First-principles data

We ran DFT-r2SCAN on a Zn atom (bonded to 4 O at 1.98 to 2.09 Å) in amorphous InGaZnO4 of low density (5.24 g/cm³) (defect-free, quenched sample 2) (remark: such values missed their lab check; a learned potential made the glass) and found that its ⁶⁷Zn NMR quadrupolar coupling parameter C_Q is 18.4 MHz and its electric field gradient asymmetry parameter is 0.28.
When a Zn atom (bonded to 4 O; to 5 O without the defect; 2.53 Å from the defect) at an O vacancy (charge 0; the missing O was bonded to 1 In, 1 Ga and 2 Zn; nearest metals Ga at 1.6 Å, In at 1.7 Å, Zn at 2.4 Å, Zn at 2.5 Å and Zn at 3.5 Å) in amorphous In-Ga-Zn oxide (In:Ga:Zn = 4:1:1) is calculated with LAK on r2SCAN geometries (remark: such values missed their lab check; a learned potential made the glass; the sign means little, as η is near 1), the ⁶⁷Zn NMR quadrupolar coupling parameter C_Q is -13.6 MHz.
We ran LAK on r2SCAN geometries on a Zn atom (with a share of the trapped electrons; neighbours O at 1.94, 1.99 and 2.17 Å; nearest metal In at 2.54 Å; 3.84 Å from the defect) at interstitial H (charge -1; as a hydroxyl; nearest metals Zn at 2.4 Å, In at 2.5 Å, Zn at 2.7 Å, Zn at 2.7 Å and In at 2.9 Å) in amorphous In-Ga-Zn oxide (In:Ga:Zn = 2:1:2) (remark: such values missed their lab check; a learned potential made the glass; metals trap two of the electrons, and in HSE06 such forms are almost never as stable as charge +1; includes a lasting rearrangement of the glass) and found that its ⁶⁷Zn NMR quadrupolar coupling parameter C_Q is -22.9 MHz and its electric field gradient asymmetry parameter is 0.81.
When a Zn atom (bonded to 3 O at 1.88 to 1.93 Å) in amorphous oxide with a metal composition of In:Ga:Zn = 1:1:2 (defect-free, quenched sample 5) is calculated with HSE06 on r2SCAN geometries (remark: such values missed their lab check; a learned potential made the glass), the ⁶⁷Zn NMR quadrupolar coupling parameter C_Q is 54.1 MHz.
When a Zn atom (bonded to 4 O; 3.07 Å from the defect) at an O vacancy holding two H (charge +2; as one H on metal and a hydroxyl; the missing O was bonded to 1 In, 1 Ga and 2 Zn; nearest metals Ga at 1.9 Å, Zn at 2.0 Å, Zn at 2.2 Å, In at 3.1 Å and Ga at 3.5 Å) in amorphous oxide with a metal composition of In:Ga:Zn = 1:3:6 is calculated with LAK on r2SCAN geometries (remark: such values missed their lab check; a learned potential made the glass), the ⁶⁷Zn NMR quadrupolar coupling parameter C_Q is -14.6 MHz.
When a Zn atom (bonded to 4 O; 2.30 Å from the defect) at an O vacancy (charge 0; the missing O was bonded to 1 In and 3 Zn; nearest metals In at 1.7 Å, Zn at 1.8 Å, Zn at 1.9 Å, Zn at 2.3 Å and Zn at 3.4 Å) in amorphous InZnO_x (In/Zn = 1/3) is calculated with LAK on r2SCAN geometries (remark: such values missed their lab check; a learned potential made the glass), the ⁶⁷Zn NMR quadrupolar coupling parameter C_Q is 26.3 MHz.
We ran LAK on r2SCAN geometries on a Zn atom (bonded to 4 O; 2.60 Å from the defect) at an O vacancy (charge +2; the missing O was bonded to 4 Zn; nearest metals Zn at 1.9 Å, Zn at 2.3 Å, Zn at 2.3 Å, Zn at 2.6 Å and Zn at 3.1 Å) in amorphous InZnO_x (In/Zn = 1/5) (remark: such values missed their lab check; a learned potential made the glass) and found that its ⁶⁷Zn NMR quadrupolar coupling parameter C_Q is -19.5 MHz.
We ran DFT-r2SCAN on a Zn atom (neighbours O at 1.92, 1.95, 1.95 and 2.18 Å; nearest metal Zn at 2.84 Å; 3.42 Å from the defect) at an O vacancy (charge +2; the missing O was bonded to 4 Zn; nearest metals Zn at 2.3 Å, Zn at 2.7 Å, Zn at 2.8 Å, Zn at 3.4 Å and Zn at 3.7 Å) in amorphous GaZnO_x (Ga/Zn = 1/5) (remark: such values missed their lab check; a learned potential made the glass) and found that its ⁶⁷Zn NMR quadrupolar coupling parameter C_Q is 28.4 MHz and its electric field gradient asymmetry parameter is 0.09.
We ran DFT-r2SCAN on a Zn atom (neighbours O at 1.89, 1.93 and 1.99 Å; H at 1.66 Å; nearest metal Zn at 2.95 Å; 1.66 Å from the defect) at interstitial H (charge -1; as H on metal; nearest metals Zn at 1.7 Å, In at 1.9 Å, Zn at 2.5 Å, Zn at 3.2 Å and In at 3.3 Å) in amorphous In-Zn oxide (In:Zn = 1:1) (remark: such values missed their lab check; a learned potential made the glass; usually not the lowest form at this charge) and found that its ⁶⁷Zn NMR quadrupolar coupling parameter C_Q is 20.6 MHz and its electric field gradient asymmetry parameter is 0.45.
We ran LAK on r2SCAN geometries on a Zn atom (bonded to 5 O; 2.83 Å from the defect) at interstitial H (charge -1; as H on metal; nearest metals In at 1.7 Å, Zn at 2.8 Å, In at 3.1 Å, Ga at 3.2 Å and Ga at 3.2 Å) in amorphous oxide with a metal composition of In:Ga:Zn = 3:2:1 (remark: such values missed their lab check; a learned potential made the glass; usually not the lowest form at this charge) and found that its ⁶⁷Zn NMR quadrupolar coupling parameter C_Q is 19.1 MHz.
We ran HSE06 on r2SCAN geometries on a Zn atom (bonded to 4 O at 1.92 to 2.08 Å) (the higher in coupling of 2 such) in amorphous Ga-Zn oxide (Ga:Zn = 5:1) (defect-free, quenched sample 2) (remark: such values missed their lab check; a learned potential made the glass) and found that its ⁶⁷Zn NMR quadrupolar coupling parameter C_Q is 21.9 MHz.
When a Zn atom (bonded to 5 O at 2.03 to 2.36 Å) in amorphous oxide with a metal composition of In:Ga:Zn = 3:1:2 (defect-free, quenched sample 6) is calculated with HSE06 on r2SCAN geometries (remark: such values missed their lab check; a learned potential made the glass), the ⁶⁷Zn NMR quadrupolar coupling parameter C_Q is -12.0 MHz.
When a Zn atom (bonded to 4 O at 1.98 to 2.08 Å) in amorphous oxide with a metal composition of In:Ga:Zn = 1:1:4 (defect-free, quenched sample 1) is calculated with LAK on r2SCAN geometries (remark: such values missed their lab check; a learned potential made the glass), the ⁶⁷Zn NMR quadrupolar coupling parameter C_Q is 37.0 MHz.
When a Zn atom (bonded to 4 O; to 5 O without the defect; 3.47 Å from the defect) at an O vacancy holding two H (charge 0; as two H on metals; the missing O was bonded to 4 In; nearest metals In at 2.1 Å, In at 2.2 Å, In at 2.6 Å, In at 2.6 Å and In at 3.3 Å) in amorphous oxide with a metal composition of In:Ga:Zn = 4:2:3 is calculated with HSE06 on r2SCAN geometries (remark: such values missed their lab check; a learned potential made the glass; the sign means little, as η is near 1), the ⁶⁷Zn NMR quadrupolar coupling parameter C_Q is 17.0 MHz.
When a Zn atom (bonded to 5 O; 3.02 Å from the defect) at an O vacancy holding one H (charge +1; as H on metal; the missing O was bonded to 1 In and 2 Zn; nearest metals Zn at 2.0 Å, Zn at 2.2 Å, In at 2.5 Å, Zn at 3.0 Å and In at 3.1 Å) in amorphous oxide with a metal composition of In:Ga:Zn = 2:1:3 is calculated with DFT-r2SCAN (remark: such values missed their lab check; a learned potential made the glass), the ⁶⁷Zn NMR quadrupolar coupling parameter C_Q is -20.8 MHz and the electric field gradient asymmetry parameter is 0.73.